rhombohedral Al$_5$In$_2$As$_6$Sb [R3m, No. 160]; HSE; enthalpy of formation -0.5 eV per atom
hexagonal ordered Sn$_{0.5}$Ge$_{0.5}$ [P6$_3$mc, No. 186], (10$\bar{1}$0) slab, 7.5 Å film, hydrogen-capped; HSE; theoretical electronic band gap 1.3 eV